First-principles data

Formula; Symmetry; System; Method; γ_surf [J/m2]
TiTa4N5 (titanium tantalum nitride); R-3m, rhombohedral; (01-12) surface plane; r2SCAN; 2.81
Li-Ca-Rh-Ga compound Li2CaRh2Ga2; R-3m, rhombohedral; (0001) surface plane; r2SCAN+rVV10; 0.61